- boron monophosphide (BP) in F-43m, in shear on (111) along [1-10], other stresses relaxed: r2SCAN minimum phonon frequency over q-points commensurate with a small supercell at a shear strain of 28% (excluding acoustic modes at Γ, imaginary given as negative) 6.61 THz